[PBE] Ni4TiSiO8 [F-43m]: net spin moment = 0.6 μB per atom
[PBE] Co [I4/mmm]: net spin moment = 1.7 μB per atom [measured: Co (hcp, P63/mmc): saturation moment per atom = 1.7 μB]